Calculated properties

formula & system & functional & remark & result \\
\hline
rs-ZnO with 4.17 cation% Mg & no applied stress, one SQS realization with cell contents Zn$_{46}$Mg$_{2}$O$_{48}$ & GGA-PBEsol & the same calculation in HSE06 missed its lab check & calculated E$_{gap}$ (counting any defect levels) 1.0 eV \\
La,Nb co-doped antipolar orthorhombic Pbca HfO$_{2}$ with 6.25% La and 6.25% Nb on the cation sites & no applied stress, one SQS realization with cell contents Hf$_{28}$La$_{2}$Nb$_{2}$O$_{64}$ & HSE06 on r²SCAN+rVV10 geometries & not checked against measurements & calculated E$_{gap}$ (counting any defect levels) 4.5 eV \\
anatase TiO2 with 1 Ba for Ti and 1 O vacancy in 12 formula units & lowest arrangement found, stress-free, space group P1 & HSE06 on r²SCAN+rVV10 geometries & not checked against measurements; the anatase cell is partly reconstructed & calculated E$_{gap}$ 4.2 eV \\
Ruddlesden-Popper form of Sr$_{2}$TiO$_{4}$ & (001) film at -3% biaxial strain, space group Cmce & r²SCAN+rVV10 & not checked against measurements & calculated E$_{gap}$ 2.7 eV \\
In-doped wurtzite GaN with In on 33.3% of cation sites & (0001) growth plane, +2% biaxial strain, disorder represented by a single quasi-random Ga$_{32}$In$_{16}$N$_{48}$ supercell & HSE06 on r²SCAN+rVV10 geometries & this method missed its lab check & calculated E$_{gap}$ (counting any defect levels) 2.0 eV \\
Ca and Ta co-doped wurtzite GaN (33.3% and 16.7% of cation sites, respectively) & no applied stress, one SQS realization with cell contents Ga$_{24}$Ca$_{16}$Ta$_{8}$N$_{48}$ & HSE06 & this method missed its lab check & calculated E$_{gap}$ (counting any defect levels) 2.0 eV \\
lanthanum and yttrium co-doped monoclinic ZrO$_{2}$ (P21/c) on 6.25% and 6.25% of cation sites respectively, with 3.12% of O sites vacant for charge compensation & no applied stress, one SQS realization with cell contents Zr$_{28}$La$_{2}$Y$_{2}$O$_{62}$ & HSE06 & not checked against measurements & calculated E$_{gap}$ (counting any defect levels) 5.3 eV \\
Sc-doped wurtzite AlN with Sc on 8.33% of cation sites & (0001) growth plane, +1% biaxial strain, disorder represented by a single quasi-random Al$_{44}$Sc$_{4}$N$_{48}$ supercell & HSE06 on r²SCAN+rVV10 geometries & this method missed its lab check & calculated E$_{gap}$ (counting any defect levels) 5.3 eV \\